PET-OMat-S (machine-learned potential) gives the (10-10) surface of Mg2Er in P63/mmc, hexagonal (film thickness 5.3 Å) a surface energy per unit area of 0.82 J m-2.
HSE06 predicts that the (11-20) surface of YCo2Zn in R3m, rhombohedral (film thickness 8.0 Å) (remark: doubtful: it includes the strain energy of another functional's geometry) has a surface energy per unit area of 1.47 J m-2.